## LuInO3 (space group R3c)
MACE-MPA-0 (machine-learned potential) results
elastic constant C44: 69.36 GPa
Poisson's ratio (Hill average): 0.313
longitudinal speed of sound in a polycrystal: 5.499 km/s
transverse speed of sound in a polycrystal: 2.869 km/s
elastic Debye temperature: 401.8 K